[r2SCAN+rVV10, calibrated] Li2CdSnS4 [Pmn21]: tin-119 chemical isomer shift = 1.26 mm/s
[r2SCAN+rVV10, calibrated] Ca3Ni2Sn7 [Cmmm], element: Sn: tin-119 chemical isomer shift = 2.14 mm/s